compound	space group	case	theory	cutoff frequency for 50% of the phonon heat transport in 100 nm grains [cm⁻¹]	cutoff frequency for 90% of the phonon heat transport in 100 nm grains [cm⁻¹]
Tm2Cu(SO4)2(TeO3)2	P-1	at 600 K	r2SCAN	50	465
Ca$_{2}$MgAsP	Cmc2$_{1}$, No. 36	at a temperature of 300 K	r2SCAN	74	180
Ba$_{2}$ZnAs$_{2}$	Ibam, No. 72	at a temperature of 300 K	r2SCAN+rVV10	42	103
lithium orthothioborate	Pnma, No. 62	at a temperature of 600 K	r2SCAN	52	129